Calculated properties

A C atom (in C5H5Mg; bonded to H, 2 C and Mg; one of 5 alike) of reacted MgCp2 (split into C5H5Mg (on Ir) and C5H5 (on Ir)) on pristine Ir(111) (coverage 0.98 per nm²) was studied in r²SCAN ΔSCF on r²SCAN+rVV10 geometries (remark: its lab check passed, but had no case like this; other products may be lower; a charge-transfer final state, so the main line may lie higher), where its EB(C 1s) (EF = 0, calibrated to one experimental line) equals 284.05 eV.
A C atom (bonded to 2 H and O, and to Si of the surface) of intact adsorbed HCHO on clean (001) face of TiSi2 in the C54 structure (coverage 0.64 per nm²) was studied in r²SCAN ΔSCF on r²SCAN+rVV10 geometries (remark: its lab check passed, but had no case like this; the thin slab distorts; the surface is metastable, as it has a lower form), where its EB(C 1s) (EF = 0, calibrated to one experimental line) equals 285.62 eV.
Within r²SCAN ΔSCF on r²SCAN+rVV10 geometries, a C atom (in C4H9O; bonded to O and 3 C) of reacted tBuOH (split into C4H9O (on Si) and H (on Ge)) on Si0.5Ge0.5(100)-(2×1) with the dangling bond of every dimer atom saturated by one H (coverage 0.82 per nm²) (remark: one random arrangement of the alloy; other products may be lower) is found to have a C 1s core-level binding energy (CLBE, from the surface's pre-adsorption vacuum level, aligned to one measured peak) of 291.35 eV.
Within HSE06 ΔSCF on r²SCAN+rVV10 geometries, a C atom (in C12H29N3Ta; bonded to N and 3 C) of the adsorbed product of the step N-H* + Ta(NtBu)(NEt2)3 → N-Ta(NtBu)(NEt2)2* + HNEt2 on β-Si3N4 (0001) with surface densities of 6.0 nm⁻² for NH2 and 6.0 nm⁻² for NH (coverage 0.67 per nm²) (remark: its lab check passed, but had no case like this; the product may have lower forms) is found to have a C 1s core-level binding energy (CLBE, from the surface's pre-adsorption vacuum level, aligned to one measured peak) of 290.20 eV.
Within r²SCAN ΔSCF on r²SCAN+rVV10 geometries, a C atom (bonded to H and 2 C) of intact adsorbed acetylacetone (enol) on aminated (001)-oriented monoclinic HfO2 with surface densities of 3.8 nm⁻² for bridging NH2 and 3.8 nm⁻² for bridging OH (coverage 0.95 per nm²) (remark: its lab check passed, but had no case like this; the surface is metastable, as it has a lower form; at best metastable, as a reacted form is lower) is found to have a C 1s core-level binding energy (CLBE, from the surface's pre-adsorption vacuum level, aligned to one measured peak) of 289.88 eV.
A C atom (bonded to 3 H and Al; one of 2 alike) of intact adsorbed AlMe3 on pristine GaAs (110) facet (coverage 0.74 per nm²) was studied in PBEsol ΔSCF on r²SCAN+rVV10 geometries (remark: its lab check passed, but had no case like this), where its C 1s core-level binding energy (CLBE, from the surface's pre-adsorption vacuum level, aligned to one measured peak) equals 288.51 eV.
A C atom (in C14H20HfO; bonded to H, 2 C and Hf, and to Mo of the surface) of reacted Hf(MeCp)2Me(OMe) (rearranged) on bare Mo(110) (coverage 0.65 per nm²) was studied in PBEsol ΔSCF on r²SCAN+rVV10 geometries (remark: its lab check passed, but had no case like this; other products may be lower), where its EB(C 1s) (EF = 0, calibrated to one experimental line) equals 284.62 eV.
Within RPBE ΔSCF on r²SCAN+rVV10 geometries, a C atom (in C2H5Zn; bonded to 2 H, C and Zn) of the adsorbed product of the step N-H* + ZnEt2 → N-ZnEt* + C2H6 on (111)-oriented TiN with one NH on every N site of the next growth layer (coverage 1.08 per nm²) (remark: its lab check passed, but had no case like this; an idealized termination; the product may have lower forms; the hole is probably overscreened in this small cell) is found to have an EB(C 1s) (EF = 0, calibrated to one experimental line) of 284.65 eV.
Within HSE06 ΔSCF on r²SCAN+rVV10 geometries, a C atom (bonded to 3 C and Pt) of intact adsorbed Pt(MeCp)Me3 on (-111)-oriented monoclinic ZrO2 after surface hydroxylation (4.5 × 10¹⁴ OH/cm² in bridging sites) (coverage 0.75 per nm²) (remark: its lab check passed, but had no case like this) is found to have a C 1s core-level binding energy (CLBE, from the surface's pre-adsorption vacuum level, aligned to one measured peak) of 289.87 eV.
A C atom (in a molecule with no bond to the surface; bonded to 3 H and C; one of 3 alike) of intact adsorbed tBuNHNH2 on α-cristobalite SiO2(101) with 4.9 single silanols per nm² (coverage 0.61 per nm²) was studied in r²SCAN ΔSCF on r²SCAN+rVV10 geometries (remark: its lab check passed, but had no case like this), where its C 1s core-level binding energy (CLBE, from the surface's pre-adsorption vacuum level, aligned to one measured peak) equals 290.78 eV.
A C atom (in C5H12CuNO; bonded to 3 H and C) of the adsorbed product of the step Si-H* + Cu(dmap)2 → Si-Cu(dmap)* + Hdmap (dmap = 1-dimethylamino-2-propoxo) on 2×1-reconstructed Si(100) slab with both atoms of every dimer singly H-terminated (coverage 0.85 per nm²) was studied in r²SCAN ΔSCF on r²SCAN+rVV10 geometries (remark: its lab check passed, but had no case like this; the product may have lower forms), where its C 1s core-level binding energy (CLBE, from the surface's pre-adsorption vacuum level, aligned to one measured peak) equals 289.20 eV.
A C atom (in C2H5O; bonded to 3 H and C) of reacted EtOH (split into C2H5O (on C) and H (on C)) on symmetrically dimerized bare diamond(100)(2×1) surface (coverage 0.99 per nm²) was studied in HSE06 ΔSCF on r²SCAN+rVV10 geometries (remark: other products may be lower), where its C 1s core-level binding energy (CLBE, from the surface's pre-adsorption vacuum level, aligned to one measured peak) equals 290.37 eV and its C 1s chemical shift referenced to the substrate's own C 1s line equals -0.63 eV.
A C atom (in C4H10Al; bonded to 3 H and C; 4.0 Å above the adsorbate-free surface's top heavy atom) of reacted AlEt3 (split into C4H10Al (on O) and C2H5 (on Zn)) on hydroxylated wurtzite ZnO(0001), with 5.6 bridging OH per nm² (coverage 0.92 per nm²) was studied in HSE06 ΔSCF on r²SCAN+rVV10 geometries (remark: its lab check passed, but had no case like this; the slab has an unscreened polarization field; the slab's own field lowers the top's lines by roughly 0.2 eV against the substrate's; other products may be lower), where its C 1s core-level binding energy (CLBE, from the surface's pre-adsorption vacuum level, aligned to one measured peak) equals 287.91 eV.
A C atom (in C2H5; bonded to 3 H and C, and to Co of the surface) of the adsorbed product of the step ZnEt2 → ZnEt* + Et* on pristine Co(0001) (coverage 1.19 per nm²) was studied in PBEsol ΔSCF on r²SCAN+rVV10 geometries (remark: its lab check passed, but had no case like this; the product may have lower forms), where its EB(C 1s) (EF = 0, calibrated to one experimental line) equals 284.60 eV.
A C atom (in C4H10Ga; bonded to 3 H and C; 2.4 Å above the adsorbate-free surface's top heavy atom) of reacted GaEt3 (split into C4H10Ga (on O) and C2H5 (on Ga)) on bare β-Ga2O3 (010) surface (coverage 0.73 per nm²) was studied in r²SCAN ΔSCF on r²SCAN+rVV10 geometries (remark: its lab check passed, but had no case like this; the surface is metastable, as it has a lower form; other products may be lower), where its C 1s core-level binding energy (CLBE, from the surface's pre-adsorption vacuum level, aligned to one measured peak) equals 290.10 eV.
A C atom (bonded to 3 H and N) of intact adsorbed HNEtMe on (0001) face of ruthenium with 25% of its hcp hollows filled by oxygen in a 2×2 superstructure (coverage 0.99 per nm²) was studied in PBEsol ΔSCF on r²SCAN+rVV10 geometries (remark: its lab check passed, but had no case like this), where its EB(C 1s) (EF = 0, calibrated to one experimental line) equals 285.34 eV.
Within PBEsol ΔSCF on r²SCAN+rVV10 geometries, a C atom (bonded to 2 C and 2 Co) of intact adsorbed dicobalt hexacarbonyl tert-butylacetylene on distorted, bare (100) slab of cubic TaN (coverage 0.65 per nm²) (remark: its lab check passed, but had no case like this; the thin slab distorts; the surface is metastable, as it has a lower form; a lower magnetic state wasn't used; partly dissociated, with a bond stretched by over 18%; the slab is probably too thin, so it may be 0.4 eV off) is found to have an EB(C 1s) (EF = 0, calibrated to one experimental line) of 283.85 eV.
Within PBEsol ΔSCF on r²SCAN+rVV10 geometries, a C atom (in C2H5Zn; bonded to 3 H and C) of reacted ZnEt2 (split into C2H6OZn (with OH from the slab, on O) and C2H5 (on Ge)) on Ge(100)-(2×1) with one OH and one H coadsorbed on each dimer in a non-alternating arrangement along the row (coverage 0.78 per nm²) (remark: its lab check passed, but had no case like this; other products may be lower) is found to have a C 1s core-level binding energy (CLBE, from the surface's pre-adsorption vacuum level, aligned to one measured peak) of 289.07 eV.
Within PBEsol ΔSCF on r²SCAN+rVV10 geometries, a C atom (in C8H13Pt; bonded to 3 H and Pt) of reacted Pt(MeCp)Me3 (split into C8H13Pt (on Ta) and CH3 (on Ta)) on pristine Ta(110) (coverage 0.81 per nm²) (remark: its lab check passed, but had no case like this; other products may be lower) is found to have an EB(C 1s) (EF = 0, calibrated to one experimental line) of 283.44 eV.
Within PBEsol ΔSCF on r²SCAN+rVV10 geometries, a C atom (in CH3; bonded to 3 H, and to 3 Cu of the surface) of the adsorbed product of the step AlMe3 → AlMe2* + Me* on pristine Cu(111) (coverage 1.14 per nm²) (remark: its lab check passed, but had no case like this; the product may have lower forms) is found to have an EB(C 1s) (EF = 0, calibrated to one experimental line) of 283.75 eV.
A C atom (in C12H9Co2O6; bonded to 2 C, and to 2 Pt of the surface) of reacted dicobalt hexacarbonyl tert-butylacetylene (split into C12H9Co2O6 (on Pt) and H (on Pt)) on bare Pt(111) (coverage 0.94 per nm²) was studied in PBEsol ΔSCF on r²SCAN+rVV10 geometries (remark: its lab check passed, but had no case like this; other products may be lower), where its EB(C 1s) (EF = 0, calibrated to one experimental line) equals 284.12 eV.
Within PBEsol ΔSCF on r²SCAN+rVV10 geometries, a C atom (in a molecule with no bond to the surface; bonded to H and 2 N; C-N 1.33 to 1.34 Å) of intact adsorbed 1,2,4-triazole on hydroxylated (0001) surface of α-Al2O3 with a bridging OH density of 15.3 nm⁻² (coverage 0.73 per nm²) is found to have a C 1s core-level binding energy (CLBE, from the surface's pre-adsorption vacuum level, aligned to one measured peak) of 291.25 eV.
A C atom (in C4H12NSi; bonded to 2 H, N and C; one of 2 alike) of the adsorbed product of the step O-H* + SiH2(NEt2)2 → O-SiH2(NEt2)* + HNEt2 on hydroxylated bixbyite In2O3(111), with 3.4 bridging OH per nm² (coverage 0.56 per nm²) was studied in r²SCAN ΔSCF on r²SCAN+rVV10 geometries (remark: its lab check passed, but had no case like this; the product may have lower forms), where its C 1s core-level binding energy (CLBE, from the surface's pre-adsorption vacuum level, aligned to one measured peak) equals 289.99 eV.
A C atom (in C6H14N; bonded to 3 H and C; one of 4 alike) of the adsorbed product of the step SiH3(NiPr2) → SiH3* + NiPr2* on bare W(110) (coverage 0.88 per nm²) was studied in r²SCAN ΔSCF on r²SCAN+rVV10 geometries (remark: its lab check passed, but had no case like this; the product may have lower forms), where its EB(C 1s) (EF = 0, calibrated to one experimental line) equals 284.55 eV.